DFT results

Cr5Te6Se2 (space group C2/m) by r2SCAN => net magnetic moment μ 1.1 Bohr magnetons per atom
FePt4Cu3 (space group P4/mmm) by r2SCAN => net magnetic moment μ 0.5 Bohr magnetons per atom
LaFeP2 (space group P4/nmm) by r2SCAN => net magnetic moment μ 0.0 Bohr magnetons per atom
TlPuO(AsO4) (space group C2/c) by r2SCAN => net magnetic moment μ 0.5 Bohr magnetons per atom
GdSb2O4Cl (space group P4/mmm) by r2SCAN => net magnetic moment μ 0.0 Bohr magnetons per atom
V3CrIn2C2 (space group P3m1) by r2SCAN => net magnetic moment μ 0.0 Bohr magnetons per atom
YSc2Mg3 (space group P4/mmm) by r2SCAN => net magnetic moment μ 0.0 Bohr magnetons per atom
Tl2NpI2Br4 (space group C2/m) by r²SCAN+U => net magnetic moment μ 0.3 Bohr magnetons per atom
Ba3OsO7 (space group P4/mbm) by r2SCAN => net magnetic moment μ 0.0 Bohr magnetons per atom
Gd(SeO3)Cl (space group Pnma) by r2SCAN => net magnetic moment μ 0.0 Bohr magnetons per atom
SrCeS2F (space group P4/nmm) by r2SCAN => net magnetic moment μ 0.0 Bohr magnetons per atom
Na2TlPuO6 (space group P2_1/c) by r2SCAN => net magnetic moment μ 0.0 Bohr magnetons per atom